AlEt3 adsorbed on bare GaN(10-10), coverage 1.01 per nm², intact | r²SCAN+rVV10 (remark: at best metastable, as a reacted form is lower in r2SCAN+rVV10) | net charge of the adsorbed species by Bader partitioning: 0.26 e | shift in the local vacuum level above the surface upon adsorption: -0.64 eV
hydrogen adatom on N(CH3)2-precovered molybdenum (321) (3.6 × 10¹⁴ N(CH3)2 per cm²), 1.11 nm² cell | rev-vdW-DF2 | net charge of the adsorbed species by Bader analysis: -0.44 e | change in surface work function after adsorption: 0.06 eV | highest unscaled harmonic adsorbate frequency ω_max: 1348 1/cm